gaseous HfCpH2, name: (cyclopentadienyl)dihydridohafnium
functional: ωB97X-D3(BJ)
Hirshfeld spin density on each terminal H of the central Hf atom: 0.01